Calculated properties

crystal  space group  case  method  remark  result
C4H20B4Cl2N2O6  P-1  +0.8% uniaxial strain along [010]  PET-OMat-S+D3(BJ) (machine-learned potential)  -  volume 10 Å³ per atom
beryllium ferrite  Pnma  -  PBE+U  -  largest spin moment on one atom 4.290 μB
YNiGe2  Cmcm  biaxially strained by +1% in the (010) plane  r2SCAN  -  longest distance from Ge to its first shell of neighbours 2.496 Å; strain normal to the (010) plane -1.101 %
Ir2Cu3Al3  P3m1  -  PET-OMAD-S (machine-learned potential)  without LO-TO splitting  highest zone-center phonon frequency 397 cm⁻¹
Lu3CuGeS7  P63  2.5 GPa  HSE06  -  lattice constant a 9.590 Å; lattice constant c 5.740 Å; density 6.433 g/cm³; mean distance to the nearest neighbour 2.325 Å; shortest distance from S to its first shell of neighbours 2.176 Å; longest distance from S to its first shell of neighbours 2.224 Å
Si7GeSn6  Imm2  8 GPa  MACE-MPA-0 (machine-learned potential)  -  volume 24 Å³ per atom
Ni3PdPt4Pb4  Cm  -  SevenNet-l3i5 (machine-learned potential)  -  volume 18 Å³ per atom
NbVMo4  P21/m  -  PBEsol  -  volume 15 Å³ per atom